First-principles data

crystal; symmetry; case; functional; result; observed
HgZn2Te3; No. 9; -; hybrid DFT (HSE06); "computed E_g^dir 1.33 eV; theoretical density 6.39 g/cc; energy above the convex hull of competing phases 5 meV atom⁻¹"; -
Tl2GeTe5; P4/mbm; -; hybrid DFT (HSE06); computed E_g^dir 0.19 eV; band gap 0.17 eV (Seebeck curve shape)
ordered In0.5Al0.5Sb; No. 115; -; hybrid DFT (HSE06); computed E_g^dir 1.25 eV; -
AgCu2PSe4; I-42m; -; hybrid DFT (HSE06); "computed E_g^dir 1.25 eV; computed energy gap including spin-orbit interaction 1.21 eV"; -
AgMgInSe3; No. 8; -; hybrid DFT (HSE06); "computed E_g^dir 1.23 eV; computed energy gap including spin-orbit interaction 1.19 eV; theoretical density 4.84 g/cc; energy above the convex hull of competing phases 18 meV atom⁻¹"; -
GeS2; No. 166; treated as non-magnetic; HSE06+D3; "computed E_g^dir 1.57 eV; theoretical density 3.99 g/cc"; GeS2 (orthorhombic, Fdd2): density 3.01 g/cm³ (298 K)
Al2AsP; P-4m2; -; hybrid DFT (HSE06); "computed E_g^dir 2.12 eV; computed energy gap including spin-orbit interaction 1.83 eV; theoretical density 3.06 g/cc; energy above the convex hull of competing phases 8 meV atom⁻¹"; -
CeHf3O8; No. 2; -; hybrid DFT (HSE06); computed E_g^dir 3.94 eV; -
Gd3Si2O8Br; No. 62; -; hybrid DFT (HSE06); computed E_g^dir 5.67 eV; -
BaZnP2O7; No. 2; -; hybrid DFT (HSE06); computed E_g^dir 6.59 eV; -
Bi2TiO5; No. 36; -; r²SCAN0; "computed E_g^dir 4.99 eV; computed energy gap including spin-orbit interaction 4.70 eV; theoretical density 7.32 g/cc; energy above the convex hull of competing phases 14 meV atom⁻¹"; -
BaCu2O2; I41/amd; -; hybrid DFT (HSE06); "computed E_g^dir 2.60 eV; computed energy gap including spin-orbit interaction 2.57 eV"; -